non-crystalline SiO2 with 4.1 surface OH groups per square nanometer, tricarbonyl(2,3-dimethylbutadiene)ruthenium adsorbed on a full inhibitor layer of butylphosphonic acid (bound by BuPO3H2 + OH* → PC4H10O3* + H2O; 3.4 per nm²), 1.45 nm² periodic slab model; transition-state theory on r²SCAN+rVV10 (remark: not checked against measurements; one patch of a glass that a learned potential made; the slab has a lower form; with estimated vibrations); common logarithm of k_des in s⁻¹ for the molecularly adsorbed species leaving intact at 150 °C 12.3
the gas-phase dissociative electron attachment e⁻ + InCl3(thf) → InCl3⁻ + THF, thf: tetrahydrofuran; r²SCAN-D4//ωB97X-D3(BJ) (remark: not checked against measurements); thermochemical threshold Eth(0 K) -1.37 eV
wurtzite-structure AlN containing 12.5 at.% calcium and 12.5 at.% titanium relative to total cations, cell and ions relaxed to zero stress, single Al36Ca6Ti6N48 SQS cell; r²SCAN+rVV10; density 3.314 g/cm3; effective polar phonon frequency perpendicular to c 596 cm^-1; effective polar-mode frequency along the c-axis 535 cm^-1
clean AlAs(110), band of the skeletal bend at C bonded to As and three C (mixed with the rock of CH3 bonded to C; the 3rd highest in wavenumber of 3 such; 2 modes per cell) at the reacting site after the step AsH2C(CH3)3(g) → AsHC(CH3)3* + H* (at two bonded surface atoms (bare Al and bare As)), 1.4 nm² cell; r²SCAN+rVV10 (remark: the product may have lower forms); harmonic wavenumber of the lowest mode in the band 385 cm^-1; highest harmonic frequency in the band 390 cm^-1